crystal, system, functional, remark, result
"transfer of one hydrogen atom from N2H4* to the surface, leaving NH2NH*, on Rh(111) initially covered with 1.3 Cp rings/nm²", 1.57 nm² cell, RPBE//rev-vdW-DF2, not checked against measurements, ΔEr (each adsorbed species calculated separately) -0.29 eV
dissociation of adsorbed Al(C2H5)Cl into adsorbed AlCl and C2H5 on the Al-terminated NiAl(100) surface, -, optB88-vdW//rev-vdW-DF2, this method puts whole depositions too far uphill, ΔEr (each adsorbed species calculated separately) -0.53 eV
bare Al(111) surface, "reaction TiCl4 → TiCl3* + Cl* (dissociative adsorption), 1.10 nm² cell", r²SCAN+rVV10, not checked against measurements, "reaction energy with the separated reactants as the zero of energy, to the product -0.96 eV"
Zr2Al2O7 with an amorphous structure, "reaction Zr-O + H2 → Zr-H + H-O of one molecule with one Zr-O bond, lowest found in a search over such bonds", r²SCAN+rVV10, this method missed its lab check on reaction energies; a learned potential made the glass; the search is unsure in glasses with a metal; the attacked bond doesn't fully break, product-state energy with the free molecule plus empty glass as the zero of energy (negative = more stable) 0.53 eV
amorphous SiO2 with a surface OH density of 4.1 nm⁻², "reaction O-H* + O-Zr(NEt2)3* → (O)2Zr(NEt2)2* + HNEt2 (later ligand exchange; following O-H* + Zr(NEt2)4 → O-Zr(NEt2)3* + HNEt2; the grafted Zr is bonded to one O of the surface), 1.45 nm² cell", r²SCAN+rVV10, not checked against measurements; one patch of a glass that a learned potential made, "E_rxn to the separated products, at the best site found -0.16 eV"
dissociation of adsorbed SiI2CH3 into adsorbed CH3 and SiI2 on the Si-terminated Mo5Si3(110) surface, -, RPBE//rev-vdW-DF2, not checked against measurements, ΔEr (each adsorbed species calculated separately) -0.18 eV
dissociation of adsorbed Al(C2H5)Cl2 into Al(C2H5)Cl* and Cl* on Al-terminated Ni2Al3(10-11), -, optB88-vdW//rev-vdW-DF2, this method puts whole depositions too far uphill, ΔEr (each adsorbed species calculated separately) 0.22 eV
SnO2 with an amorphous structure, "reaction Sn-O + NH3 → Sn-NH2 + H-O of one molecule with one Sn-O bond, at one 2.05 Å bond picked for a low transition state, with the attacked Sn bonded to 5 O, and the leaving O to 3 Sn at angles of 106° and 126° to the bond", r²SCAN+rVV10, this method missed its lab check on reaction energies; a learned potential made the glass; other bonds change too; the search is unsure in glasses with a metal; the attacked bond doesn't fully break, product-state energy with the free molecule plus empty glass as the zero of energy (negative = more stable) -0.18 eV